Crystal & Case & Functional & Remark & log10(K$_{eq}$) at T = 25 °C \\
\hline
solution-phase exchange [TeO(C$_2$H$_3$O$_2$)(OH)$_4$]⁻ + C$_2$H$_4$O$_2$ ⇄ [TeO(C$_2$H$_3$O$_2$)$_2$(OH)$_3$]⁻ + H$_2$O (solvent: water) & ligand, in any protonation state: acetate & PBE0-D3(BJ)/SMD//B3LYP-D4 with no outer waters & not checked against measurements, and ωB97M-V/SMD's mean absolute error on binding constants is 9.3 log units & -3.0 \\
the aqueous equilibrium [NbO(C2O4)(OH)(H2O)2] + C2H2O4 ⇌ [NbO(C2HO4)(C2O4)(H2O)2] + H2O & ligand, in any protonation state: oxalate & ωB97M-V/C-PCM//B3LYP-D4 with no outer waters & not checked against measurements, and ωB97M-V/SMD's mean absolute error on binding constants is 9.3 log units & -0.1 \\
reaction [TeF$_3$(OH)] + HF ⇌ [TeF$_4$(H$_2$O)] in aqueous solution & - & r2SCAN-D4/SMD//B3LYP-D4 with no outer waters & not checked against measurements, and ωB97M-V/SMD's mean absolute error on binding constants is 9.3 log units & 2.3 \\
the aqueous equilibrium [AsO2(C2H3O2)(OH)]⁻ + C2H4O2 ⇌ [AsO(C2H3O2)2(OH)2]⁻ & ligand, in any protonation state: acetate & DLPNO-CCSD(T)/CBS//B3LYP-D4 plus ωB97M-V/SMD solvation with no outer waters & not checked against measurements, and ωB97M-V/SMD's mean absolute error on binding constants is 9.3 log units & -6.6 \\